When the initial uptake of AlCl3 after the inhibitor (dimethylamino)trimethylsilane (100 Pa; a full layer wherever it stays) on bare Cu(111) against SiOCH (modelled by methylated amorphous SiO$_2$ with 2.8 Si-CH$_3$ and 1.4 OH per nm²) (10 Pa precursor partial pressure) is calculated with transition-state theory on r2SCAN+rVV10 (no better than guessing on published processes) (remark: this method missed its lab check on sticking probabilities; first steps on ideal surfaces, not a film's selectivity; one patch of a glass that a learned potential made; the limits are for a further step that takes 1 s or no time; the slab may have a lower form; this approach missed its lab check on selectivity; uptake on Cu(111) may be too high), the minimum log10 ratio of the uptake rate on Cu(111) to that on SiOCH at 150 °C is 0.0, the minimum log10 ratio of the uptake rate on Cu(111) to that on SiOCH at 250 °C is 5.4, the minimum log10 ratio of the uptake rate on Cu(111) to that on SiOCH at 350 °C is 2.8, the upper bound of log_10(r_Cu(111)/r_SiOCH), r = uptake rate, at 150 °C is 7.5, the upper bound of log_10(r_Cu(111)/r_SiOCH), r = uptake rate, at 250 °C is 7.0 and the upper bound of log_10(r_Cu(111)/r_SiOCH), r = uptake rate, at 350 °C is 6.7.